Calculated properties

| Crystal | System | Method | Remark | Quadrupole coupling C_Q of ¹⁷O [MHz] |
|---|---|---|---|---|
| low-density a-InGaZnO<sub>4</sub> (ρ = 5.53 g/cm³) | O atom (bonded to 1 In, 2 Ga and 1 Zn at 1.91 to 2.39 Å), defect-free, quenched sample 5 | LAK on r2SCAN geometries | such values missed their lab check; a learned potential made the glass | -2.06 |